Simulation summary

PBE predicts that a (010) film of platinum digermanide (PtGe₂) (~12 Å thick, outermost Ge replaced by Pb) has a calculated band gap of 0.00 eV.